Computed values

Compound & Space group & System & Functional & Remark & e²Qq/h (¹⁴N) [MHz] & Local spin population from Voronoi analysis [electrons] \\
\hline
β-Si3N4 & P6_3/m, No. 176 & Sb_N defect, charge +1, spin 1/2, on the N site with 3 Si at a mean 1.74 Å, about Cs symmetry, nucleus: N with 3 Si at 1.68 to 1.73 Å, 3.57 Å from the atom with the most spin & r2SCAN on HSE06 geometries & this charge is never the stable one & -2.10 & 0.027 \\